Calculated properties

Task: estimate the DFT-HSE06 result for O-site As in wurtzite OZn (charge +1, spin 1, about C1 symmetry, nucleus: Zn with 3 O at 1.92 Å and 1 As at 2.47 Å, 2.47 Å from the atom with the most spin) (remark: the isotropic part lacks core polarization).
Answer: ⁶⁷Zn isotropic hyperfine interaction A_iso -4.79 MHz and ⁶⁷Zn anisotropic hyperfine constant b (A∥ = a + 2b) 5.40 MHz